formula & space group & theory & formation energy per atom [eV per atom] \\
\hline
Na2CuSbS4 & I-4 & HSE06 & -0.7 \\